Calculated properties

reaction Hf(CH3O)(MeCp)2(CH3)* → Hf(MeCp)2(CH3)* + CH3O* on Hf/N-terminated HfN(100)
functional: rev-vdW-DF2
remark: this method puts whole depositions too far uphill
Δ$_r$E for separately adsorbed species: 0.23 eV

amorphous ZnSnO3, reaction Sn-O + H2O → Sn-OH + H-O of one molecule with one Sn-O bond, at one 2.13 Å bond picked as typical, with the attacked Sn bonded to 6 O, and the leaving O to 1 Zn and 2 Sn at angles of 102° and 134° to the bond
functional: r2SCAN on r2SCAN+rVV10 geometries
remark: the same calculation in r2SCAN+rVV10 missed its lab check on reaction energies; a learned potential made the glass; other bonds change too; the search is unsure in glasses with a metal; the molecule falls apart with no barrier; the attacked bond doesn't fully break
net reaction energy E$_{rxn}$ (reference: molecule in vacuum and empty glass matrix, negative values favorable): 1.41 eV

SnO$_2$ in non-crystalline form, reaction Sn-O + H2O → Sn-OH + H-O of one molecule with one Sn-O bond, at one 2.05 Å bond picked as typical, with the attacked Sn bonded to 6 O, and the leaving O to 3 Sn at angles of 102° and 130° to the bond
functional: r2SCAN on r2SCAN+rVV10 geometries
remark: the same calculation in r2SCAN+rVV10 missed its lab check on reaction energies; a learned potential made the glass; other bonds change too; the search is unsure in glasses with a metal; the attacked bond doesn't fully break; includes a lasting rearrangement of the glass
net reaction energy E$_{rxn}$ (reference: molecule in vacuum and empty glass matrix, negative values favorable): 0.67 eV

AlN(10$\bar{1}$0) with all outermost Al and N atoms singly capped by F and H respectively, etch step *Al + *NH2 + HBr(g) → *Al-Br + NH3(g) (HBr turning NH2 into NH3; once the site has reacted with 1 HBr), 0.93 nm² cell
functional: HSE06-D3(BJ)//r2SCAN+rVV10
remark: not checked against measurements; includes the relief of any strain from the step before; the reference surface relaxed to a lower form
overall reaction energy (isolated reactants to isolated products): 0.45 eV
energy of the adsorbed products relative to the separated reactants: 2.49 eV

dissociation of adsorbed CH$_3$O into adsorbed CH$_3$ and O on Ir(100)
functional: r2SCAN+rVV10//rev-vdW-DF2
remark: not checked against measurements
Δ$_r$E for separately adsorbed species: -0.26 eV

*CH3C(O)CHCCCH + *O → *CH2C(O)CHCCCH + *OH on Rh(100)
functional: rev-vdW-DF2
remark: not checked against measurements
Δ$_r$E for separately adsorbed species: -0.21 eV

bare InP(110), reaction In(CH3)3(g) → In(CH3)2* + CH3* (dissociative adsorption; In(CH3)2 goes to the P atom and CH3 to the In atom) at two bonded surface atoms (bare In and bare P), 1.47 nm² cell
functional: r2SCAN+rVV10
remark: not checked against measurements; other bonds change too
product energy relative to the isolated reactants: -1.51 eV

(2×1)-reconstructed Ge(100) surface with each dimer atom capped by a single H, etch step (*Ge)Ge(OH)3 + H2O(g) + NH3(g) → *GeH + Ge(OH)4(g) + NH3(g) (H2O breaking the last Ge-Ge back bond, with NH3 as the proton's relay; once the site has reacted with 2 H2O), 1.28 nm² cell
functional: r2SCAN+rVV10
remark: not checked against measurements; may include the relief of strain in an etched pit
overall reaction energy (isolated reactants to isolated products): 0.28 eV
energy of the adsorbed products relative to the separated reactants: -0.37 eV
ΔE for desorbing both volatile reaction products: 0.65 eV

Si$_{0.5}$Ge$_{0.5}$(100)-2×1 with one Cl saturating the dangling bond of each dimer atom, etch step (*Si)SiCl3 + HCl(g) → *SiH + SiCl4(g) (HCl breaking the last Si-Si back bond; once the site has reacted with 2 HCl), at the Si that starts bonded to Cl at 2.04, Cl at 2.04, Cl at 2.04 and Si at 2.38 Å, whose 2.38 Å bond breaks, 1.22 nm² cell
functional: r2SCAN+rVV10
remark: not checked against measurements; includes the strain of a crowded layer; may include the relief of strain in an etched pit; one random arrangement of the alloy
overall reaction energy (isolated reactants to isolated products): -1.31 eV
energy of the adsorbed products relative to the separated reactants: -1.70 eV
energy required to desorb the volatile reaction product: 0.40 eV

La$_2$Si$_2$O$_7$ in non-crystalline form, reaction La-O + H2S → La-SH + H-O of one molecule with one La-O bond, lowest found in a search over such bonds
functional: r2SCAN+rVV10
remark: this method missed its lab check on reaction energies; a learned potential made the glass; the search is unsure in glasses with a metal; the attacked bond doesn't fully break
net reaction energy E$_{rxn}$ (reference: molecule in vacuum and empty glass matrix, negative values favorable): -1.21 eV

a-Si$_3$N$_4$ with 4.3 NH$_2$/nm² and 4.3 NH/nm², etch step (*N)3SiF + HF(g) + HF(g) → (*N)2SiF2 + *NH + HF(g) (HF breaking the Si-N back bond, with a second HF as the proton's relay), at the Si that starts bonded to F at 1.61, N at 1.74, N at 1.74 and N at 1.75 Å, whose 1.74 Å bond breaks, 1.16 nm² cell
functional: rev-vdW-DF2//r2SCAN+rVV10
remark: not checked against measurements; its edge-sharing tetrahedra may be unusually reactive; one patch of a glass that a learned potential made; one site of one small amorphous model; the surface is metastable, as it has a lower form
overall reaction energy (isolated reactants to isolated products): -1.03 eV
energy of the adsorbed products relative to the separated reactants: -1.42 eV
energy required to desorb the volatile reaction product: 0.39 eV

reaction AlCpI2* → AlCpI* + I* on Al/Cu-terminated θ-CuAl2(101)
functional: optB88-vdW//rev-vdW-DF2
remark: this method puts whole depositions too far uphill
Δ$_r$E for separately adsorbed species: 0.05 eV